Compound	Symmetry	Case	Theory	Result
(121)-oriented perovskite DyVO3 surface	-	on: anion	r²SCAN+U	adsorption energy of atomic hydrogen on a surface anion -0.19 eV
(10-10)-oriented Ir7Sn4B3 surface	P6_3/m	-	r2SCAN	r2SCAN-calculated adsorption energy E_ads for H2O -0.54 eV; r2SCAN-calculated adsorption energy E_ads for NH3 -0.94 eV; r2SCAN adsorption energy difference (H2O minus NH3) 0.396 eV